## In2Tl2Al3P7 in R3m
r2SCAN results
mean electron mass: 0.08 m_e